Calculated properties

formula  space group  case  functional  remark  result
Cu1 Lu1 Sn1  No. 194  -  HSE  -  calculated energy band gap 0.00 eV
Al3 As2 Ga1 Sb2  No. 156  +2.25% shear strain between [0001] and [11-20]  r²SCAN  without LO-TO splitting  top zone-centre optical mode 364 1/cm
W2IrPt  Pmmm  -  r²SCAN  -  e-ph coupling constant 0.644; electron mean free path λ (300 K) 7.052 nm
N2 Nb1 Ta3  No. 156  -  WC  -  calculated energy band gap 0.00 eV